Computed values

Nb4O12V (space group No. 1) | r²SCAN+U and HSE06 | highest polar longitudinal frequency: 976 cm-1
BiMgO5P (space group No. 14) | r2SCAN | highest polar longitudinal frequency: 1130 cm-1
Ag2FeGaO4 (space group No. 164) | r²SCAN+U and HSE06 | highest polar longitudinal frequency: 682 cm-1
vacancy-ordered double perovskite Cl6Cs2Te (space group No. 225) | r²SCAN and r²SCAN+rVV10 | highest polar longitudinal frequency: 290 cm-1